Computed values

| Formula | Symmetry | System | Theory | Remark | Formation energy [eV] |
|---|---|---|---|---|---|
| barium gallium silicide Ba5Ga5Si | #187 | neutral vacant Ga site (4-fold site), 33-atom cell, from the pure elements | r²SCAN+SOC | doubtful: it includes the strain energy of another functional's geometry | 1.6 |
| sodium silver phosphide Na2AgP | #63 | neutral H interstitial defect, 32-atom cell, from the pure elements | PBEsol | - | 0.7 |
| intermetallic YFe6Ga6 | #71 | neutral Y antisite on the Fe site (site 2 of 2), 26-atom cell, from the pure elements | HSE06 | doubtful: it includes the strain energy of another functional's geometry | 3.6 |
| Hf2NiSi2 | P4/mbm | neutral Si vacancy, 30-atom cell, from the pure elements | r²SCAN+rVV10 | doubtful: it includes the strain energy of another functional's geometry | 2.7 |
| MgCu2P2O8 | #1 | neutral P interstitial, 26-atom cell, from the pure elements | MACE-MPA-0 (machine-learned potential) | - | 1.3 |
| yttrium bismuth selenide Y6BiSe5 | #12 | neutral N interstitial defect, 36-atom cell, from the pure elements | HSE06 | doubtful: it includes the strain energy of another functional's geometry | -1.6 |
| gold copper germanide Au14CuGe | #38 | neutral vacant Au site (site 3 of 7), 32-atom cell, from the pure elements | r²SCAN+D3(BJ) | - | 0.3 |
| Au4Cu | I4/mmm | neutral Au vacancy (next to 12 Au), 25-atom cell, Au-rich | HSE06 | doubtful: it includes the strain energy of another functional's geometry | 0.5 |
| indium gallium aluminum phosphide InGa5Al2P8 | #6 | neutral H interstitial defect, 32-atom cell, from the pure elements | LDA | doubtful: it includes the strain energy of another functional's geometry | 1.7 |
| intermetallic ScV4Al8 | #139 | neutral vacant Al site (12-fold site), 26-atom cell, from the pure elements | PBEsol | - | 3.0 |
| IrCuAl2 | Cmme | neutral Cu-on-Al antisite (14-fold site), 32-atom cell, from the pure elements | optB86b-vdW | doubtful: it includes the strain energy of another functional's geometry | 1.3 |
| yttrium rhodium arsenide YRh2As2 | #129 | neutral vacant Rh site (5-fold site), 30-atom cell, from the pure elements | HSE06 | doubtful: it includes the strain energy of another functional's geometry | 1.6 |
| ScSbO4 | I41md | neutral Sc-on-Sb antisite, 24-atom cell, from the pure elements | r2SCAN | - | -1.7 |
| intermetallic MgAu6Zn5 | #12 | neutral C interstitial defect, 24-atom cell, from the pure elements | r²SCAN+SOC | doubtful: it includes the strain energy of another functional's geometry | 3.6 |
| bismuth manganese nickel oxide Bi2MnNiO6 | #14 | neutral F interstitial defect, 40-atom cell, from the pure elements | r2SCAN | - | 0.6 |
| Rb2Zn2OS2 | #12 | neutral vacant O site, 28-atom cell, from the pure elements | optB88-vdW | doubtful: it includes the strain energy of another functional's geometry | 4.5 |